Calculated properties

Task: estimate the r²SCAN result for AlZnNi2 in Fm-3m.
Answer: per-atom electron population of the occupied Ni(3d) states 9.0, band center ε_3d − E_F of occupied Ni states -2.11 eV, per-atom electron population of the occupied Zn(3d) states 9.9, band center ε_3d − E_F of occupied Zn states -7.61 eV, per-atom electron population of the occupied Al(3p) states 2.8 and band center ε_3p − E_F of occupied Al states -4.24 eV

Q: What does r²SCAN give for CoFe2La8 in P-1?
A: The per-atom electron population of the occupied Co(3d) states is 7.9 and the band center ε_3d − E_F of occupied Co states is -1.78 eV.

Q: What does r²SCAN give for CoSm2Ge2 in C2/m?
A: The per-atom electron population of the occupied Ge(4p) states is 3.0 and the band center ε_4p − E_F of occupied Ge states is -2.58 eV.

Task: estimate the r²SCAN result for InRhY in Pnma.
Answer: per-atom electron population of the occupied In(5p) states 2.2 and band center ε_5p − E_F of occupied In states -2.75 eV

Q: What does r²SCAN give for AlRhCe in Pnma?
A: The per-atom electron population of the occupied Al(3p) states is 2.0 and the band center ε_3p − E_F of occupied Al states is -2.56 eV.

Q: What does r²SCAN+U+rVV10 give for FrNiBr3 in P63/mmc?
A: The per-atom electron population of the occupied Ni(3d) states is 8.3, the Ni 3d-band center vs. VBM (occupied states) is -3.26 eV, the per-atom electron population of the occupied Br(4p) states is 5.6 and the Br 4p-band center vs. VBM (occupied states) is -1.47 eV.

Task: estimate the r²SCAN result for In4Ga5Sn2 in P2/m.
Answer: per-atom electron population of the occupied In(5s) states 1.2, band center ε_5s − E_F of occupied In states -4.66 eV, per-atom electron population of the occupied In(5p) states 1.6, band center ε_5p − E_F of occupied In states -3.84 eV, per-atom electron population of the occupied Ga(4s) states 1.2 and band center ε_4s − E_F of occupied Ga states -5.77 eV

Q: What does r²SCAN give for Pd2AgAs in Cmcm?
A: The per-atom electron population of the occupied Pd(4d) states is 9.2, the band center ε_4d − E_F of occupied Pd states is -3.30 eV, the per-atom electron population of the occupied Ag(4d) states is 9.8, the band center ε_4d − E_F of occupied Ag states is -4.63 eV, the per-atom electron population of the occupied As(4s) states is 1.7 and the band center ε_4s − E_F of occupied As states is -11.86 eV.

Q: What does r²SCAN give for YV2Pd9 in P4/mmm?
A: The per-atom electron population of the occupied Y(4d) states is 2.0, the band center ε_4d − E_F of occupied Y states is -3.05 eV, the per-atom electron population of the occupied V(3d) states is 3.6, the band center ε_3d − E_F of occupied V states is -1.93 eV, the per-atom electron population of the occupied Pd(4d) states is 9.3 and the band center ε_4d − E_F of occupied Pd states is -3.00 eV.

Q: What does r²SCAN give for Bi3In3Y10 in P-62m?
A: The per-atom electron population of the occupied Bi(6s) states is 1.6, the band center ε_6s − E_F of occupied Bi states is -11.47 eV, the per-atom electron population of the occupied Bi(6p) states is 3.7 and the band center ε_6p − E_F of occupied Bi states is -3.07 eV.

Q: What does r²SCAN give for WFeN2 in P6_3/mmc?
A: The per-atom electron population of the occupied Fe(3d) states is 6.3, the band center ε_3d − E_F of occupied Fe states is -3.47 eV, the per-atom electron population of the occupied W(5d) states is 4.0, the band center ε_5d − E_F of occupied W states is -4.64 eV, the per-atom electron population of the occupied N(2p) states is 4.2 and the band center ε_2p − E_F of occupied N states is -5.42 eV.

Task: estimate the r²SCAN result for Zn3Au4 in R-3m.
Answer: per-atom electron population of the occupied Au(5d) states 9.8, band center ε_5d − E_F of occupied Au states -4.73 eV, per-atom electron population of the occupied Zn(3d) states 10 and band center ε_3d − E_F of occupied Zn states -7.76 eV